DFT results

Task: estimate the HSE06 hybrid DFT result for Pb₄Cd₂O₄BrCl₃ [P1] (-0.75% biaxial strain in the (010) plane).
Answer: theoretical minimum vertical band gap 3.485 eV and direction-averaged hole mass mh (harmonic mean) 1.189 m_e

Task: estimate the r2SCAN-L result for W4Ir2PtAg [Pmm2].
Answer: density of electronic states g(E) within roughly 0.2 eV on either side of the Fermi level 0.524 states/eV per atom

Q: What does r2SCAN+D3(BJ) give for Mg₃Y₂LuN₃O₃ [C2/m] (on the lattice of Mg3LuSc2N3O3)?
A: The direction-averaged hole mass mh (harmonic mean) is 0.289 m_e.

Task: estimate the PET-OMat-S (machine-learned potential) result for YAu₃Si₂ [P6/mmm].
Answer: V/N 19.3 A^3/atom

Q: What does r2SCAN meta-GGA give for D019 WIr3 [P63/mmc] (+6.75% shear strain between [11-20] and [1-100])?
A: The avg. NN distance rNN is 2.673 Å, the minimum first-shell distance around Ir is 2.668 Å and the first-shell Ir bond distance (max.) is 2.854 Å.

Q: What does r2SCAN+D3(BJ) give for CaZnAsI [R-3m] (+5.4% shear strain between [1-100] and [0001])?
A: The CBM effective mass is 0.15 m_e.

Q: What does r2SCAN meta-GGA give for Ca₈Ni₃Pt [Pm]?
A: The a-axis lattice constant is 5.966 Å, the b lattice parameter is 4.046 Å, the lattice constant c is 14.57 Å, the crystal density is 3.266 g/cm³, the avg. NN distance rNN is 2.747 Å and the conventional unit cell angle β is 90.05 deg.

Q: What does HSE06 hybrid DFT give for MgMn4S3Se2 [R3m] (on the lattice of MgCd4S3Se2)?
A: The magnetic moment is 2.00 Bohr magnetons per atom.